Calculated properties

1. rutile SnO₂ (P4₂/mnm), Cr-for-Sn substitution, lowest-energy structure taken separately for each charge: DD-r2SCAN (remark: the supercell may bias an open shell's anisotropy; not checked against measurements) lowest principal value of the force dipole tensor at defect charge q = -1, Fermi level at the top of the valence band (positive when it dilates the crystal) -7.2 eV, intermediate principal double-force moment of the defect (elastic dipole, positive = expansive), charge -1, Fermi level at the top of the valence band -5.4 eV, most positive principal value of the elastic dipole tensor for charge state -1, Fermi level pinned at the VBM (positive for an expansive defect) -3.6 eV
2. HfZrO₄ (Pc), pair made of a Sc-for-Hf substitution and an Y-for-Hf substitution, ordered alloy, lowest-energy configuration for each charge state: HSE06 (remark: not checked against measurements) lowest principal value of the force dipole tensor at defect charge q = 0 (positive when it dilates the crystal) 9.4 eV, middle principal value of the elastic dipole tensor Pij at q = 0 (positive = expands the crystal) 17.4 eV, maximum eigenvalue of the elastic dipole tensor Pij for q = 0 (positive = expansive) 23.5 eV
3. c-Si, pair made of a Ga substitutional and a Sn substitutional, lowest-energy structure taken separately for each charge: r²SCAN lowest principal value of the force dipole tensor at defect charge q = +1, Fermi level at the top of the valence band (positive when it dilates the crystal) -1.3 eV, intermediate principal double-force moment of the defect (elastic dipole, positive = expansive), charge +1, Fermi level at the top of the valence band 14.0 eV, most positive principal value of the elastic dipole tensor for charge state +1, Fermi level pinned at the VBM (positive for an expansive defect) 14.0 eV
4. cuprite (Cu₂O), interstitial Ni atom, lowest-energy structure on the migration pathway: PBEsol (remark: a rival form or path lies close; not checked against measurements) lowest principal value of the force dipole tensor at defect charge q = 0 (positive when it dilates the crystal) -2.1 eV, middle principal value of the elastic dipole tensor Pij at q = 0 (positive = expands the crystal) -0.5 eV, maximum eigenvalue of the elastic dipole tensor Pij for q = 0 (positive = expansive) 3.3 eV
5. cubic Y₂O₃, pair made of a Ca-for-Y substitution and a F-for-O substitution, lowest-energy structure taken separately for each charge: DD-r2SCAN (remark: the supercell may bias an open shell's anisotropy; not checked against measurements) lowest principal value of the force dipole tensor at defect charge q = +1, Fermi level at the top of the valence band (positive when it dilates the crystal) 2.7 eV, intermediate principal double-force moment of the defect (elastic dipole, positive = expansive), charge +1, Fermi level at the top of the valence band 4.0 eV, most positive principal value of the elastic dipole tensor for charge state +1, Fermi level pinned at the VBM (positive for an expansive defect) 4.9 eV
6. α-Ti, Pt-vacancy complex, lowest-energy structure on the migration pathway: RPBE (remark: a rival form or path lies close; the same calculation in PBEsol missed its lab check) lowest principal elastic dipole moment (positive sign: defect expands the lattice) -10.9 eV, P2, elastic dipole tensor eigenvalue with P1 ≤ P2 ≤ P3 (positive for expansion) -8.1 eV, largest principal value of the elastic dipole tensor (positive for lattice expansion) -4.3 eV
7. quartz (SiO₂) (P3₂21), pair made of a F-for-O substitution and a Hf-for-Si substitution, lowest-energy structure taken separately for each charge: r²SCAN (remark: not checked against measurements) lowest principal value of the force dipole tensor at defect charge q = +1, Fermi level at the top of the valence band (positive when it dilates the crystal) -2.3 eV, intermediate principal double-force moment of the defect (elastic dipole, positive = expansive), charge +1, Fermi level at the top of the valence band 2.1 eV, most positive principal value of the elastic dipole tensor for charge state +1, Fermi level pinned at the VBM (positive for an expansive defect) 6.6 eV
8. CaF2 (Fm-3m), Na on Ca's site next to a vacancy of F, in its lowest form at each charge: HSE06 (remark: not checked against measurements) lowest principal value of the force dipole tensor at defect charge q = 0 (positive when it dilates the crystal) -0.4 eV, middle principal value of the elastic dipole tensor Pij at q = 0 (positive = expands the crystal) 0.2 eV, maximum eigenvalue of the elastic dipole tensor Pij for q = 0 (positive = expansive) 0.2 eV
9. α-Ge, P-vacancy complex, lowest-energy structure taken separately for each charge: r²SCAN (remark: the spin is unsure) lowest principal value of the force dipole tensor at defect charge q = -1, Fermi level at the top of the valence band (positive when it dilates the crystal) -13.0 eV, intermediate principal double-force moment of the defect (elastic dipole, positive = expansive), charge -1, Fermi level at the top of the valence band -13.0 eV, most positive principal value of the elastic dipole tensor for charge state -1, Fermi level pinned at the VBM (positive for an expansive defect) -1.0 eV
10. monoclinic HfO₂ (P2₁/c), pair made of a Lu-for-Hf substitution and a Sn-for-Hf substitution, lowest-energy structure taken separately for each charge: r²SCAN (remark: the supercell may bias an open shell's anisotropy; not checked against measurements) lowest principal value of the force dipole tensor at defect charge q = 0 (positive when it dilates the crystal) 3.9 eV, middle principal value of the elastic dipole tensor Pij at q = 0 (positive = expands the crystal) 9.2 eV, maximum eigenvalue of the elastic dipole tensor Pij for q = 0 (positive = expansive) 12.2 eV
11. zinc-blende AlAs (F-43m), Si on Al's site next to a vacancy of As, in its lowest form at each charge: DD-r2SCAN (remark: the pair may not be bound; not checked against measurements) lowest principal value of the force dipole tensor at defect charge q = +2, Fermi level at the top of the valence band (positive when it dilates the crystal) -0.4 eV, intermediate principal double-force moment of the defect (elastic dipole, positive = expansive), charge +2, Fermi level at the top of the valence band -0.4 eV, most positive principal value of the elastic dipole tensor for charge state +2, Fermi level pinned at the VBM (positive for an expansive defect) -0.1 eV
12. Nb (Im-3m), Au on Nb's site next to a vacancy of Nb, in the lowest form on its migration path: RPBE (remark: the same calculation in PBEsol missed its lab check) lowest principal elastic dipole moment (positive sign: defect expands the lattice) -9.6 eV, P2, elastic dipole tensor eigenvalue with P1 ≤ P2 ≤ P3 (positive for expansion) -9.6 eV, largest principal value of the elastic dipole tensor (positive for lattice expansion) -7.5 eV
13. β-Ga₂O₃ (C2/m), pair made of a Zn-for-Ga substitution and a Zr-for-Ga substitution, lowest-energy structure taken separately for each charge: r²SCAN (remark: the supercell may bias an open shell's anisotropy; not checked against measurements) lowest principal value of the force dipole tensor at defect charge q = +1, Fermi level at the top of the valence band (positive when it dilates the crystal) 9.1 eV, intermediate principal double-force moment of the defect (elastic dipole, positive = expansive), charge +1, Fermi level at the top of the valence band 13.2 eV, most positive principal value of the elastic dipole tensor for charge state +1, Fermi level pinned at the VBM (positive for an expansive defect) 14.9 eV
14. alpha-Al₂O₃ (R3̄c), pair made of a Ca-for-Al substitution and a La-for-Al substitution, lowest-energy structure taken separately for each charge: DD-r2SCAN (remark: not checked against measurements) lowest principal value of the force dipole tensor at defect charge q = -1, Fermi level at the top of the valence band (positive when it dilates the crystal) 26.5 eV, intermediate principal double-force moment of the defect (elastic dipole, positive = expansive), charge -1, Fermi level at the top of the valence band 62.1 eV, most positive principal value of the elastic dipole tensor for charge state -1, Fermi level pinned at the VBM (positive for an expansive defect) 65.7 eV
15. zinc-blende GaP, Ta-for-Ga substitution, lowest-energy structure taken separately for each charge: r²SCAN (remark: not checked against measurements) lowest principal value of the force dipole tensor at defect charge q = +1, Fermi level at the top of the valence band (positive when it dilates the crystal) 3.2 eV, intermediate principal double-force moment of the defect (elastic dipole, positive = expansive), charge +1, Fermi level at the top of the valence band 5.4 eV, most positive principal value of the elastic dipole tensor for charge state +1, Fermi level pinned at the VBM (positive for an expansive defect) 5.4 eV
16. ZrSiO₄ (I4₁/amd), pair made of a F-for-O substitution and an Y-for-Zr substitution, lowest-energy structure taken separately for each charge: DD-r2SCAN (remark: not checked against measurements) lowest principal value of the force dipole tensor at defect charge q = 0 (positive when it dilates the crystal) 10.0 eV, middle principal value of the elastic dipole tensor Pij at q = 0 (positive = expands the crystal) 11.5 eV, maximum eigenvalue of the elastic dipole tensor Pij for q = 0 (positive = expansive) 15.0 eV
17. 4H-SiC, pair made of a Ti-for-Si substitution and an interstitial H atom, lowest-energy structure taken separately for each charge: HSE06 (remark: not checked against measurements) lowest principal value of the force dipole tensor at defect charge q = +1, Fermi level at the top of the valence band (positive when it dilates the crystal) 5.7 eV, intermediate principal double-force moment of the defect (elastic dipole, positive = expansive), charge +1, Fermi level at the top of the valence band 17.2 eV, most positive principal value of the elastic dipole tensor for charge state +1, Fermi level pinned at the VBM (positive for an expansive defect) 17.5 eV
18. hafnon (HfSiO₄), interstitial He atom, lowest-energy structure on the migration pathway: PBEsol (remark: not checked against measurements) lowest principal value of the force dipole tensor at defect charge q = 0 (positive when it dilates the crystal) 0.5 eV, middle principal value of the elastic dipole tensor Pij at q = 0 (positive = expands the crystal) 1.8 eV, maximum eigenvalue of the elastic dipole tensor Pij for q = 0 (positive = expansive) 6.0 eV
19. diamond (C), pair made of a S substitutional and an interstitial H atom, lowest-energy structure taken separately for each charge: r²SCAN lowest principal value of the force dipole tensor at defect charge q = 0 (positive when it dilates the crystal) 17.0 eV, middle principal value of the elastic dipole tensor Pij at q = 0 (positive = expands the crystal) 24.6 eV, maximum eigenvalue of the elastic dipole tensor Pij for q = 0 (positive = expansive) 49.2 eV
20. zinc-blende GaAs (F-43m), Cu on Ga's site next to Si on Ga's site, in its lowest form at each charge: HSE06 lowest principal value of the force dipole tensor at defect charge q = -1, Fermi level at the top of the valence band (positive when it dilates the crystal) -4.0 eV, intermediate principal double-force moment of the defect (elastic dipole, positive = expansive), charge -1, Fermi level at the top of the valence band -3.7 eV, most positive principal value of the elastic dipole tensor for charge state -1, Fermi level pinned at the VBM (positive for an expansive defect) -3.7 eV
21. rutile GeO2 (P42/mnm), Al on Ge's site next to a vacancy of O, in its lowest form at each charge: DD-r2SCAN (remark: not checked against measurements) lowest principal value of the force dipole tensor at defect charge q = +1, Fermi level at the top of the valence band (positive when it dilates the crystal) -5.8 eV, intermediate principal double-force moment of the defect (elastic dipole, positive = expansive), charge +1, Fermi level at the top of the valence band 3.6 eV, most positive principal value of the elastic dipole tensor for charge state +1, Fermi level pinned at the VBM (positive for an expansive defect) 9.3 eV
22. cubic InP (F4̄3m), pair made of a Se-for-P substitution and an interstitial H atom, lowest-energy structure taken separately for each charge: r²SCAN (remark: the pair may not be bound) lowest principal value of the force dipole tensor at defect charge q = +2, Fermi level at the top of the valence band (positive when it dilates the crystal) 8.9 eV, intermediate principal double-force moment of the defect (elastic dipole, positive = expansive), charge +2, Fermi level at the top of the valence band 9.8 eV, most positive principal value of the elastic dipole tensor for charge state +2, Fermi level pinned at the VBM (positive for an expansive defect) 12.1 eV
23. wurtzite AlN (P63mc), Ca on Al's site next to a vacancy of N, in its lowest form at each charge: r²SCAN (remark: not checked against measurements) lowest principal value of the force dipole tensor at defect charge q = +1, Fermi level at the top of the valence band (positive when it dilates the crystal) 12.5 eV, intermediate principal double-force moment of the defect (elastic dipole, positive = expansive), charge +1, Fermi level at the top of the valence band 15.1 eV, most positive principal value of the elastic dipole tensor for charge state +1, Fermi level pinned at the VBM (positive for an expansive defect) 16.5 eV
24. rhombohedral perovskite LaAlO₃, Zn-for-Al substitution, lowest-energy structure taken separately for each charge: HSEsol (remark: rough, as the host's stress is far from linear; not checked against measurements) lowest principal value of the force dipole tensor at defect charge q = -1, Fermi level at the top of the valence band (positive when it dilates the crystal) 10.5 eV, intermediate principal double-force moment of the defect (elastic dipole, positive = expansive), charge -1, Fermi level at the top of the valence band 12.3 eV, most positive principal value of the elastic dipole tensor for charge state -1, Fermi level pinned at the VBM (positive for an expansive defect) 12.3 eV
25. wurtzite GaN (P6₃mc), pair made of a Fe-for-Ga substitution and the Ga vacancy, lowest-energy structure taken separately for each charge: HSE06 (remark: the spin is unsure; not checked against measurements) lowest principal value of the force dipole tensor at defect charge q = +1, Fermi level at the top of the valence band (positive when it dilates the crystal) 6.8 eV, intermediate principal double-force moment of the defect (elastic dipole, positive = expansive), charge +1, Fermi level at the top of the valence band 9.0 eV, most positive principal value of the elastic dipole tensor for charge state +1, Fermi level pinned at the VBM (positive for an expansive defect) 10.1 eV
26. m-ZrO₂, pair made of a F-for-O substitution and a Sc-for-Zr substitution, lowest-energy structure taken separately for each charge: HSEsol (remark: the supercell may bias an open shell's anisotropy; not checked against measurements) lowest principal value of the force dipole tensor at defect charge q = +1, Fermi level at the top of the valence band (positive when it dilates the crystal) -1.8 eV, intermediate principal double-force moment of the defect (elastic dipole, positive = expansive), charge +1, Fermi level at the top of the valence band -0.5 eV, most positive principal value of the elastic dipole tensor for charge state +1, Fermi level pinned at the VBM (positive for an expansive defect) 0.4 eV
27. MgO (Fm3̄m), Rh-for-Mg substitution, lowest-energy structure taken separately for each charge: DD-r2SCAN (remark: the supercell may bias an open shell's anisotropy; not checked against measurements) lowest principal value of the force dipole tensor at defect charge q = 0 (positive when it dilates the crystal) 1.8 eV, middle principal value of the elastic dipole tensor Pij at q = 0 (positive = expands the crystal) 1.8 eV, maximum eigenvalue of the elastic dipole tensor Pij for q = 0 (positive = expansive) 9.9 eV
28. CuAu-type InGaAs₂, Ag-for-Ga substitution, ordered alloy, lowest-energy configuration for each charge state: r²SCAN (remark: not checked against measurements) lowest principal value of the force dipole tensor at defect charge q = -2, Fermi level at the top of the valence band (positive when it dilates the crystal) 1.7 eV, intermediate principal double-force moment of the defect (elastic dipole, positive = expansive), charge -2, Fermi level at the top of the valence band 1.7 eV, most positive principal value of the elastic dipole tensor for charge state -2, Fermi level pinned at the VBM (positive for an expansive defect) 5.4 eV
29. theta-TaN, pair made of a Sn-for-Ta substitution and the Ta vacancy, lowest-energy structure on the migration pathway: r²SCAN (remark: a rival form or path lies close; not checked against measurements) lowest principal elastic dipole moment (positive sign: defect expands the lattice) -7.0 eV, P2, elastic dipole tensor eigenvalue with P1 ≤ P2 ≤ P3 (positive for expansion) 7.8 eV, largest principal value of the elastic dipole tensor (positive for lattice expansion) 7.8 eV
30. body-centered cubic Ta, interstitial He atom, lowest-energy structure on the migration pathway: RPBE (remark: the same calculation in PBEsol missed its lab check) lowest principal elastic dipole moment (positive sign: defect expands the lattice) 7.0 eV, P2, elastic dipole tensor eigenvalue with P1 ≤ P2 ≤ P3 (positive for expansion) 7.0 eV, largest principal value of the elastic dipole tensor (positive for lattice expansion) 8.6 eV
31. zincite (ZnO), pair made of an Ag-for-Zn substitution and an interstitial Li atom, lowest-energy structure taken separately for each charge: HSE06 (remark: not checked against measurements) lowest principal value of the force dipole tensor at defect charge q = 0 (positive when it dilates the crystal) 9.9 eV, middle principal value of the elastic dipole tensor Pij at q = 0 (positive = expands the crystal) 10.7 eV, maximum eigenvalue of the elastic dipole tensor Pij for q = 0 (positive = expansive) 11.9 eV